Computed values

Compound & Symmetry & System & Functional & Remark & Result \\
\hline
Be_Ga at the 180° (21$\bar{3}$0) domain wall in wurtzite GaN & - & IDB*-type boundary kinked every 2½ cells, advancing by displacement of its kinks, defect in the -1 charge state, 87 Å² of wall per defect & r2SCAN on r2SCAN+rVV10 geometries & not checked against measurements; uncorrected for its images' field, which can attract the wall & domain-wall step barrier through the defect, easier direction 1.086 eV; activation energy for the domain wall to step through the defect (harder direction) 1.087 eV; overall DW propagation barrier across the defect site (easier direction) 1.279 eV; ΔE$_{barrier}$ for the DW to pass the defect, overall, harder direction 1.279 eV \\
single Pt adatom at an A step (with a square microfacet) of Ir(111) & - & - & RPBE & the same calculation in r2SCAN+rVV10 missed its lab check on metal adatoms & E$_{ads}$ at the step foot (vs. free atom, negative = bound) -5.252 eV \\
amorphous mixed oxide of indium, gallium and zinc in the atomic proportions 2:1:3 & - & In atom (bonded to 5 O at 2.09 to 2.25 Å), quenched sample no. 4, free of defects & HSE06 on r2SCAN geometries & such values missed their lab check, which had only other elements; a learned potential made the glass; the sign means little, as η is near 1 & ¹¹⁵In quadrupole coupling C_Q (eQV_zz/h) 169 MHz \\
abstraction Rh(EtCp)(CO)2(g) + NH$_{2}$(g) → Rh(cyclo[C(CH$_{2}$CH$_{2}$)CHCHCHCH])(CO)$_{2}$(g) + NH$_{3}$(g) & - & - & PW6B95-D3(BJ)//ωB97X-D3(BJ) & the same calculation in ωB97M-V missed its lab check on transition metals' reaction enthalpies & enthalpy change of the reaction at 298 K -23.6 kJ mol⁻¹ \\
fluorinated anatase TiO2(101), with 10.3 F per nm² & - & reaction Ti(NMe2)* + F* + HNMe2(g) → Ti(NMe2)2* + HF(g) at a top Ti atom (originally bonded to 4 O and 2 F), 1.16 nm² cell & r2SCAN+rVV10 & not checked against measurements; a state may be metastable & energy change on ligand uptake 1.12 eV \\
bare Au(111) slab & - & Mo atom (in Cl4Mo; bonded to 4 Cl, and to 2 Au of the surface) of the adsorbed product of the step MoCl5 → MoCl4* + Cl*, coverage 0.86 × 10¹⁴ cm⁻² & RPBE ΔSCF on r2SCAN+rVV10 geometries & its lab check passed, but had no case like this; the real surface's full reconstruction is left out; its calibration, in a metal, may not carry over; the product may have lower forms; about the mean of a spin-split line; less sure for a transition metal in a compound & binding energy of the Mo 3d5/2 photoemission line (zero at the Fermi level, calibrated using one measured line) 228.46 eV \\
Al$_{8}$As$_{7}$Sb & F$\bar{4}$3m, No. 216 & iron in an interstitial position, alloy with ordered site occupancies & r2SCAN with HSE06 band edges & a lower state may be missing; such peaks were too low in GaN & peak emission energy E$_{em}$ for hole capture at charge 0 (if radiative) 1.05 eV \\
Si(111) with one H on each top Si atom & - & etch step Cl2(g) → Cl (on a further Si) + Cl (on a further Si), with the surface's Si-Si and Si-Si parted, and Si-H formed (the first reaction of Cl2 near the Ge-Si back bond of (*Si)GeCl3), simulation cell with a 1.15 nm² cross-section parallel to the surface & RPBE//r2SCAN+rVV10 & r2SCAN+rVV10 missed its lab check on barriers; another bond may react more easily & intrinsic activation energy (relative to the adsorbed reactant) 0.70 eV; apparent activation barrier relative to the separated reactants 0.97 eV; activation energy of the reverse reaction 1.08 eV; overall activation barrier (maximum energy increase from any state to a subsequent one) 0.97 eV \\